First-principles data

[r2SCAN+rVV10] cubic LaMg(100) on tetragonal SnO(001): minimum atom–atom distance between film and substrate = 3.56 Å, dipole potential step across the interface = -1.36 eV
[r2SCAN+rVV10] orthorhombic RuB2(100) on orthorhombic Ag2BaSnS4(010): minimum atom–atom distance between film and substrate = 1.83 Å, dipole potential step across the interface = 0.21 eV
[r2SCAN+rVV10] cubic FeRh(110) on cubic ScF3(110): minimum atom–atom distance between film and substrate = 1.97 Å, dipole potential step across the interface = -1.68 eV
[r2SCAN+rVV10] cubic ScAl3(111) on tetragonal CsAgO(101): minimum atom–atom distance between film and substrate = 1.76 Å, dipole potential step across the interface = 3.19 eV
[r2SCAN+rVV10] cubic PbS(100) on cubic C(111): minimum atom–atom distance between film and substrate = 1.85 Å
[r2SCAN+rVV10] hexagonal PdTe(0001) on trigonal Mg3Nb6O11(10-10): minimum atom–atom distance between film and substrate = 2.18 Å
[r2SCAN+rVV10] cubic YH2(110) on rhombohedral LaSb5O12(10-14): minimum atom–atom distance between film and substrate = 1.98 Å
[r2SCAN+rVV10] P6/mmm TaB2(10-12) on Fm-3m SnTe(100): minimum atom–atom distance between film and substrate = 2.89 Å, dipole potential step across the interface = -0.21 eV
[r2SCAN+rVV10] orthorhombic FeAl6(111) on monoclinic ZnSiO3(010): minimum atom–atom distance between film and substrate = 1.84 Å, dipole potential step across the interface = -0.14 eV
[r2SCAN+rVV10] I4/mmm Mn2Au(001) on Pcca BiGaO3(001): minimum atom–atom distance between film and substrate = 1.90 Å, dipole potential step across the interface = -0.68 eV
[r2SCAN+rVV10] cubic Ir(111) on tetragonal MgTa2O6(101): minimum atom–atom distance between film and substrate = 2.07 Å, dipole potential step across the interface = 1.14 eV
[r2SCAN+rVV10] cubic ScSe(100) on monoclinic Cu2SiS3(010): minimum atom–atom distance between film and substrate = 2.57 Å, dipole potential step across the interface = -1.30 eV